Crystal, Space group, System, Functional, Remark, Empty surface states below conduction bottom [eV], Tensile surface stress averaged over directions [N/m]
Sr2ScO3F, P4/nmm, "(101) face, outermost layer O (out of ScO), subsurface Sc (out of ScO) and OF", r2SCAN, -, 0.57, 1.4
La2IrO5, I4/m, "(101) face, outermost layer O, subsurface O and La", r2SCAN, -, 0.14, 0.6
Bi6ZnO8(SO4)2, C2, "(100) face, outermost layer O, subsurface O", r2SCAN, -, 0.28, 0.9
antimony oxychloride, P2_1/c, "(100) face, outermost layer Cl, subsurface Sb and Cl", r2SCAN, -, 0.10, 0.1
CaSiP2, I-42d, "(110) surface, ending in P over CaSi", r2SCAN, -, 0.48, 1.1
Ba3SiO, Pnma, "(100) face, outermost layer 2 Ba, subsurface Si", r²SCAN+rVV10, "The ionisation energy lies outside the usual range, so it may be wrong", 0.21, 0.7
wurtzite-derived Zn2PN3, -, "(010) face, outermost layer N, subsurface Zn2P", r2SCAN, -, 0.54, -1.9
Mg2TiO2(BO3), Pbam, "(100) surface, ending in half a plane of Mg over 2 O, O, 2 O, B, Ti, Ti, B, 2 O, O, 2 O, 4 Mg and 2 O", r²SCAN+U, -, 0.94, 1.2
K2AgBi, Cmcm, "(110) face, outermost layer K, subsurface Bi", r²SCAN+rVV10, -, 0.10, 0.0
Ca3SiO, Pnma, "(001) face, outermost layer 2 Ca, subsurface Ca", r2SCAN, "The ionisation energy lies outside the usual range, so it may be wrong", 0.18, 0.7
betaII-lithium manganese silicate, -, "(110) face, outermost layer Mn, subsurface O", r²SCAN+U, -, 0.65, -0.2
SrIrTeO6, P312, "(0001) surface, ending in half a plane of IrTe over 3 O", r2SCAN, -, 0.30, 0.4
BaSrNF, R3m, "(11-20) face, outermost layer BaSrNF, subsurface BaSrNF", r2SCAN, -, 1.28, -0.5
Cs3AlP2, P2_1/c, "(10-1) face, outermost layer Cs, subsurface Cs and 2 Cs", r²SCAN+rVV10, -, 0.44, 0.3
Mg2GaPN4, Pmn2_1, "(110) face, outermost layer Ga, subsurface N", r2SCAN, -, 0.47, 0.2
MgMo2O5, Cmcm, "(100) face, outermost layer MgMo2O5, subsurface MgMo2O5", r²SCAN+U, -, 0.30, 1.6
LiZn(SO4)F, Pnma, "(001) surface, ending in 2 O over Zn", r2SCAN, -, 0.27, 1.3
MgScAlO4, R3m, "(11-20) face, outermost layer MgScAlO4, subsurface MgScAlO4", r2SCAN, -, 0.61, 1.2
K6MnS4, P6_3mc, "(10-10) face, outermost layer K, subsurface 2 K", r²SCAN+rVV10, -, 0.23, 0.0
Ga2SnTe, I-42d, "(001) face, outermost layer a half-occupied layer of Ga, subsurface SnTe", r²SCAN+rVV10, -, 0.13, 0.4
AgTeO2(NO3), Pbcn, "(120) face, outermost layer a half-occupied layer of Ag2O4, subsurface O, O, Te, O, N, N, O, Te, O, O, Ag2O4 and O", r2SCAN, -, 0.14, 0.6
C12H12BN8Tl, P-1, "(100) face, outermost layer Tl, subsurface H", r²SCAN+rVV10, -, 0.53, 0.2
CaN, C2/m, "(001) face, outermost layer Ca, subsurface N", r2SCAN, -, 0.21, 0.6
Ba(OH)Br, Pnma, "(001) surface, ending in Br over BaH", r2SCAN, -, 0.13, 0.1
barium cuprate, Cmcm, "(001) face, outermost layer BaCuO2, subsurface BaCuO2, pattern: 1 of 2 that end so", r2SCAN, -, 0.31, 1.4
βII-lithium iron silicate, -, "(120) face, outermost layer Li, subsurface FeO, a half-occupied layer of O and LiO", r²SCAN+U, -, 0.12, -0.2
Ruddlesden–Popper Ba3Hf2S7, I4/mmm, "(001) face, outermost layer S, subsurface Ba", r²SCAN+rVV10, -, 0.16, 0.5
SnS2O6F2, P2_1/c, "(100) face, outermost layer O (out of SnO), subsurface Sn (out of SnO) and O", r²SCAN+rVV10, -, 0.12, 0.3
sodium manganese pyrophosphate, P-1, "(100) face, outermost layer O, subsurface MnO", r²SCAN+U, -, 0.73, 1.0
Bi3(TeO6)(BO3), P63, "(10-10) surface, ending in half a plane of O over half a plane of O and O", r2SCAN, -, 0.24, 1.1
silver(III) oxide, Fdd2, "(010) face, outermost layer O, subsurface Ag", r2SCAN, -, 0.27, 1.2
chalcopyrite MgGeSb2, -, "(110) face, outermost layer Sb, subsurface MgGe", r²SCAN+rVV10, -, 0.41, 0.7